Computed values

[rev-vdW-DF2] Ga2B2N3P in Pmm2, under 2 GPa: a-axis length = 3.018 Å, b-axis lattice constant = 6.176 Å, c lattice constant = 5.367 Å, D_calc = 3.885 g/cm^3, mean distance to the closest neighbouring atom = 1.607 Å
[DFT-PBEsol] TaNb3AsP3 in Pmm2, uniaxial strain ∥ [100]: -0.75%: a-axis length = 3.309 Å, b-axis lattice constant = 3.368 Å, c lattice constant = 11.40 Å, D_calc = 8.204 g/cm^3, mean distance to the closest neighbouring atom = 2.523 Å, shortest center-to-vertex distance in the Ta coordination polyhedron = 2.522 Å
[DFT-r2SCAN] MoB2 (molybdenum diboride) in P63/mmc, uniaxial strain ∥ [1-100]: +2.25%: a-axis length = 3.063 Å, c lattice constant = 13.88 Å, D_calc = 7.015 g/cm^3, mean distance to the closest neighbouring atom = 1.943 Å, shortest center-to-vertex distance in the Mo coordination polyhedron = 2.217 Å, distance from molybdenum to the furthest atom in its first coordination sphere = 2.378 Å [observed: unstrained MoB2 (phase not stated): density = 7.78 g/cm³ (X-ray density from lattice constants)]
[DFT-PBE] GaAlAsBi in Pmm2, +1% uniaxial strain along [001]: a-axis length = 4.281 Å, b-axis lattice constant = 4.293 Å, c lattice constant = 6.169 Å, D_calc = 5.575 g/cm^3, mean distance to the closest neighbouring atom = 2.596 Å, shortest center-to-vertex distance in the As coordination polyhedron = 2.543 Å